Calculated properties

Compound  Symmetry  Case  Theory  Remark  Result
baddeleyite-type HfO₂  -  complex of H at an interstitial site and substitutional Y on the Hf site, charge state -1, total spin 1/2, approximate point group C1  DD-PBE0 on HSE06 geometries  this charge is never the stable one  summed spin population Σρ(H) 0.01 electrons; summed spin population Σρ(Hf) 0.63 electrons; summed spin population Σρ(O) 0.35 electrons; summed spin population Σρ(Y) 0.00 electrons
HfSiO₄  I4₁/amd, tetragonal  complex of H at an interstitial site and substitutional La on the Hf site, charge state -1, total spin 1/2, approximate point group C1  HSE  this charge is never the stable one  summed spin population Σρ(H) 0.60 electrons; summed spin population Σρ(Hf) 0.02 electrons; summed spin population Σρ(La) 0.00 electrons; summed spin population Σρ(O) 0.38 electrons; summed spin population Σρ(Si) 0.00 electrons